1. SrCa3Rh4Sn4 in I4mm, tetragonal: DFT (r2SCAN) density of states N(E) averaged over approximately EF ± 0.4 eV 0.639 states/eV per atom, highest Gamma-point phonon wavenumber of the calculated cell 203.1 1/cm, excess enthalpy over a mechanical mixture of P4/nmm SrRhSn and P4/nmm CaRhSn 4.932 meV per atom
2. InAl5P4Bi2 in P3m1, trigonal: DFT (PBEsol) density of states N(E) averaged over approximately EF ± 0.4 eV 0.217 states/eV per atom